compound  symmetry  system  theory  result
CdHfO3  R-3, rhombohedral  biaxially strained by +2.4% in the (10-10) plane, cell otherwise fixed  HSE  mean nearest-neighbour (NN) spacing 2.108 angstrom; minimum distance from Hf to its nearest neighbors 2.061 angstrom; longest Hf–neighbour distance in the first coordination sphere 2.166 angstrom
TaN  Pm-3m  on the lattice of WN  r²SCAN  mean nearest-neighbour (NN) spacing 2.050 angstrom; average distance from the Ta site to its 4 nearest neighbors 2.050 angstrom
Zr2Bi  I4/mmm, tetragonal  in the Ti2Bi lattice  r²SCAN  mean nearest-neighbour (NN) spacing 2.803 angstrom; average distance from the Zr site to its first coordination shell 2.995 angstrom
half-Heusler YPdSb  -  biaxially strained by -3.6% in the (001) plane, cell otherwise fixed  r²SCAN  mean nearest-neighbour (NN) spacing 2.780 angstrom; minimum distance from Pd to its nearest neighbors 2.780 angstrom; longest Pd–neighbour distance in the first coordination sphere 2.780 angstrom
TiNbSnC  P6_3mc, hexagonal  in the TiNbGaC lattice  r²SCAN  mean nearest-neighbour (NN) spacing 2.289 angstrom; average distance from the Sn site to its 12 nearest neighbors 2.968 angstrom
SnGe3  R-3m, rhombohedral  +3% uniaxial deformation along [11-20], cell otherwise fixed  r²SCAN  mean nearest-neighbour (NN) spacing 2.506 angstrom; minimum distance from Ge to its nearest neighbors 2.469 angstrom; longest Ge–neighbour distance in the first coordination sphere 2.630 angstrom
BaTa2F6  P-31m, trigonal  in the BaV2F6 lattice  r²SCAN  mean nearest-neighbour (NN) spacing 2.292 angstrom; average distance from the Ta site to its 6 nearest neighbors 2.240 angstrom
TaHfWMo  F-43m, cubic  in the TaNbWMo lattice  r²SCAN  mean nearest-neighbour (NN) spacing 2.791 angstrom; average distance from the Hf site to its 8 nearest neighbors 2.791 angstrom